hybrid DFT (HSE06) run on hydrogen interstitial near the interface between orthorhombic HfO2(100) and amorphous SiO2, orthorhombic HfO2, 3.5 Å from interface 1, O CN = 1 at q = +1, Hf CN = 3 at q = -1 (remark: one site in one model; the H stays a proton, with its electrons on the stack's own atoms; this method missed its lab check) finished: isotropic Hf-177 hyperfine coupling of the atom with the most spin (charge state 0) = 0.8 MHz
hybrid DFT (HSE06) run on V_O near the a-La2O3/a-HfO2 interface, 4.1 Å deep in the a-HfO2 layer measured from interface 2, bonded to 3 Hf (remark: one site in one model; this method missed its lab check) finished: isotropic Hf-177 hyperfine coupling of the atom with the most spin (charge state +1) = 171.3 MHz
hybrid DFT (HSE06) run on near-interface V_O in a Hf0.5Zr0.5O2/SiO2/Si(001) heterostructure, 1.1 Å into the amorphous Hf0.5Zr0.5O2 from interface 2, the first interface of SiO2 with Hf0.5Zr0.5O2, at a site bonded to 1 Hf + 2 Zr (remark: one site in one model; this method missed its lab check) finished: isotropic Hf-177 hyperfine coupling of the atom with the most spin (charge state +1) = 135.1 MHz